First-principles data

1. Cd3HgSSeTe2 (P3m1), superlattice, 2/2 stacking: DFT (r2SCAN) (remark: doubtful: it includes the strain energy of another functional's geometry) ΔE_f -0.52 eV/atom
2. AlFe2 (Fd-3m): MACE-MPA-0 (machine-learned potential) volume per atom 12.6 Å3/atom
3. gallium selenide, freestanding sheet: hybrid DFT (HSE06) electron affinity (EA) 3.30 eV
4. Cl2Li2N2NbTa (P-6m2), superlattice, 3/3 stacking: DFT (PBEsol) density ρ 6.067 g/cm3, mean nearest-neighbour (NN) spacing 2.228 Å, a-axis length 3.050 Å, c lattice constant 39.41 Å, mean bond length at the Nb site for 6-fold coordination 2.418 Å, mean bond length at the Ta site for 6-fold coordination 2.295 Å